| Crystal | Symmetry | Case | Method | Remark | Result |
|---|---|---|---|---|---|
| zinc-blende GaAs | F-43m | interstitial Fe, net spin 4 μB at charge +2 and 3 μB at charge +1, in a metastable form at charge +2 | DD-r2SCAN | one charge would lose its carrier to a band | (2+/1+) level relative to the valence band maximum -0.06 eV; (2+/1+) level's depth below the conduction band minimum 1.40 eV |
| uncovered Co(0001) surface | - | reaction BH3 → BH2* + H* (dissociative adsorption), 0.84 nm² slab cell | r2SCAN+rVV10 | not checked against measurements | precursor-state adsorption energy before reaction (negative = bound) -2.41 eV; E_rxn (product vs. separated reactants) -2.34 eV; best-site reaction energy, separated reactants to product (best of the sites found) -2.40 eV |
| reaction Zr(CH3O)(MeCp)2(CH3)* → Zr(cyclo[C(CH2)CHCHCHCH])(CH3O)(MeCp)(CH3)* + H* on Al-terminated D023-ZrAl3(110) | - | - | harmonic transition-state theory on r2SCAN+rVV10//rev-vdW-DF2 | the same calculation in rev-vdW-DF2 missed its lab check on barriers | log₁₀ of the forward rate constant kf (s⁻¹) at 200 °C -3.0; log₁₀ of the forward rate constant kf (s⁻¹) at 300 °C -0.3; log₁₀ of the forward rate constant kf (s⁻¹) at 400 °C 1.7; common logarithm of the rate constant of the back reaction in s⁻¹ per site, at 300 °C and unit coverages -1.0; base-10 logarithm of the reactive sticking coefficient at 300 °C -8.5 |
| cristobalite-like germanium diselenide | I-42d | interstitial tungsten atom | hybrid DFT (HSE06) | a lower state may be missing; a further charge may be stable; this method missed its lab check | highest stable defect charge state 3 e |